r2SCAN meta-GGA run on O2 V1 (space group I4/m, no. 87) finished: computed smallest direct band-gap energy E_g,dir = 0.49 eV
r2SCAN meta-GGA run on N24 Re1 Ta3 W12 (space group P-31m, no. 162) finished: density = 12.32 g cm⁻³, energy above the convex hull of competing phases = 3 meV atom⁻¹, energy of cohesion = 6.73 eV atom⁻¹, total DOS at the Fermi energy = 0.12 per eV per atom
r2SCAN meta-GGA run on Ca3SnS4 (space group Pm-3m), (110) surface finished: surface energy σ = 0.56 J m⁻²
r²SCAN+rVV10 run on B2 C4 Cs1 N1 (space group C2/c, no. 15) finished: density = 3.09 g cm⁻³, energy above the convex hull of competing phases = -9 meV atom⁻¹, energy of cohesion = 6.62 eV atom⁻¹
r2SCAN meta-GGA run on Ba24 Bi15 N1 O64 (space group R3m, no. 160) finished: density = 6.54 g cm⁻³, energy above the convex hull of competing phases = 111 meV atom⁻¹, energy of cohesion = 4.48 eV atom⁻¹
HSE06 hybrid DFT run on C6 Sc6 U1 (space group P1, no. 1) finished: computed smallest direct band-gap energy E_g,dir = 0.67 eV
r2SCAN meta-GGA run on Ge1 O2(112) surface (space group I4_1/amd, no. 141) finished: surface energy σ = 1.20 J m⁻²
HSE06+D3 run on CdClF (space group R-3m) finished: computed E_g = 4.64 eV
r²SCAN+rVV10 run on Ag1 K1 S3 Te1 (space group P2_1/c, no. 14) finished: formation energy per atom = -0.49 eV atom⁻¹
r2SCAN meta-GGA run on B1 Mn1 Pt1 (space group Cmcm, no. 63) finished: volume per atom = 11.6 Å^3/atom
r2SCAN meta-GGA run on Zn9O8F2 (space group P-4m2) finished: net magnetization = 0.00 Bohr magnetons per atom
r²SCANh run on Ba2 K1 Mo1 Nb2 O9 (space group P-3m1, no. 164) finished: largest atom-resolved magnetic moment = 1.46 μB, magnetic polarization J = 0.00 T, min(E_non-FM) − E_FM = -118 meV per magnetic atom
r²SCAN+rVV10 run on As1 Cs1 In2 Se2 (space group P-4m2, no. 115) finished: density = 5.28 g cm⁻³, energy above the convex hull of competing phases = 34 meV atom⁻¹, energy of cohesion = 3.28 eV atom⁻¹
DFT (PBEsol) run on Na2Ti5O11 (space group C2/m) finished: formation energy per atom = -2.92 eV atom⁻¹
r2SCAN meta-GGA run on ScZr2N3 (space group P63mc), (10-10) surface finished: work function φ = 2.97 eV
r2SCAN meta-GGA run on Ni2 Sc1 Y1 (space group Amm2, no. 38) finished: net magnetization = 0.00 Bohr magnetons per atom
r²SCAN+U run on La2 O6 Ti1 V1(10-1) surface (space group P2_1/c, no. 14) finished: surface energy σ = 1.38 J m⁻²
HSE06+D3 run on F24 P8 Pt1 Ru1 (space group P-42m, no. 111) finished: formation energy per atom = -2.37 eV atom⁻¹
r²SCAN+rVV10 run on Be4PoSe3 (space group Pmn21) finished: volume per atom = 18.9 Å^3/atom
r2SCAN meta-GGA run on sinoite (Si2ON2), helium in an interstitial position (He_i) finished: binding energy for single-He insertion = -0.33 eV, relaxation volume of one He interstitial = 3.4 Å³, net cell magnetic moment change ΔM for one added He atom = 0.00 μB
r2SCAN meta-GGA run on Ga4 H1 La4 (space group Cm, no. 8) finished: volume per atom = 25.1 Å^3/atom
HSE06 hybrid DFT run on B1 C14 N1 Si16 (space group I-42m, no. 121) finished: computed E_g = 1.64 eV
r2SCAN meta-GGA run on Al1 Ga4 La2 Lu1 O12 (space group Ibca, no. 73) finished: density = 6.56 g cm⁻³, energy above the convex hull of competing phases = 23 meV atom⁻¹, energy of cohesion = 5.96 eV atom⁻¹
r2SCAN meta-GGA run on As1 Pt1 Sc1(110) surface (space group F-43m, no. 216) finished: work function φ = 3.83 eV
r2SCAN meta-GGA run on Ba1 K1 Si1 Te3(110) surface (space group C2/m, no. 12) finished: surface energy σ = 0.26 J m⁻²
r2SCAN meta-GGA run on CsScTe2 (space group R-3m) finished: density = 4.96 g cm⁻³, energy above the convex hull of competing phases = -15 meV atom⁻¹, energy of cohesion = 3.78 eV atom⁻¹
r2SCAN meta-GGA run on full-Heusler Rh2MnSi finished: largest atom-resolved magnetic moment = 3.82 μB, magnetic polarization J = 1.11 T, spin polarization ratio at the Fermi energy (absolute value) = 85 %, min(E_non-FM) − E_FM = 96 meV per magnetic atom
DFT (PBEsol) run on V3Cu4 (space group Cmme) finished: formation energy per atom = 0.02 eV atom⁻¹
r²SCAN+U run on Ba3 Fe2 O7 (space group Ccce, no. 68) finished: largest atom-resolved magnetic moment = 3.36 μB, magnetic polarization J = 0.55 T, min(E_non-FM) − E_FM = 1 meV per magnetic atom
r2SCAN meta-GGA run on C17 Si15 (space group Pm, no. 6) finished: shear modulus = 208 GPa, modulus of elasticity in tension = 480 GPa
r²SCAN+rVV10 run on Na4 Se3 Te1 Ti1 (space group Pnma, no. 62) finished: volume per atom = 28.8 Å^3/atom
r2SCAN meta-GGA run on C4 Mo2 Rh3 Ti2 V1 (space group P6_3/mmc, no. 194) finished: incompressibility = 267 GPa